crystal  symmetry  system  method  remark  result
PbSiAs₂  R3m  1.5 GPa  PBE0  doubtful: the step to a band edge, which was taken from another method's bands, may not hold here  calculated smallest direct gap 1.355 eV
Al3AsSb2  P3m1  -  SCAN  -  calculated bandgap 0.45 eV
SnSi₂O₆  C2  4 GPa  AM05  -  effective mass of electrons 0.62 mₑ
WTeCrMoSe₁₂  P4  -  GGA-PBE  doubtful: it includes the strain energy of another functional's geometry  formation enthalpy -0.06 eV per atom
ordered GaTe₀.₅S₀.₅  P4/mmm  1 GPa  PET-OMat-S (machine-learned potential)  -  cell volume per atom 22.1 Å^3/atom
B2 ScCd  Pm-3m  -  RPBE  -  cell volume per atom 22.8 Å^3/atom
ZnIn₂SiO₆  R3̄  under biaxial strain of +3% in the (0001) plane  HSE06@PBE  -  calculated smallest direct gap 2.801 eV
TaNbMo₃  Cm  +1% uniaxial deformation along [010]  rev-vdW-DF2  -  cell volume per atom 16.5 Å^3/atom
ordered PbZr₀.₅Ti₀.₅O₃  Amm2  under biaxial strain of +1.5% in the (001) plane  MACE-MPA-0 (machine-learned potential)  -  energy relative to the unstrained structure 4.912 meV/atom; direction-averaged in-plane stress σip (positive for tension) 3.592 GPa
Al2AsSb  P3m1  -  GGA-PBEsol  -  cell volume per atom 25.9 Å^3/atom
Li₃Al₂  R3̄m  under biaxial strain of +3.6% in the (112̄0) plane  GGA-PBEsol  -  DOS near EF (about ±0.2 eV) 0.200 states/eV per atom
HfPbGeSiO8  P-1  -  LAK  -  calculated bandgap 2.02 eV
L11 NiCu  R3̄m  -  WC  -  average band velocity magnitude at EF 3.532 10⁵ m/s; largest atomic spin magnetic moment 0.000 Bohr magnetons
rhombohedral Al4C3  R-3m  +3.6% biaxial strain in the (11-20) plane  GGA-PBEsol  -  lowest zone-centre optic mode frequency (negative when imaginary) 163.5 cm^-1
PtCo₂NiB₄  Pm  -  r²SCAN  -  unit-cell edge length a 3.955 angstrom; cell length b 3.048 angstrom; unit-cell edge length c 5.652 angstrom; density ρ 10.12 g cm⁻³; mean nearest-neighbour distance 1.965 angstrom; conventional unit cell angle β 91.98 degrees
CdLaScO₄  I4mm  -  mBJ  -  hole eff. mass (directional harmonic avg.) 1.104 mₑ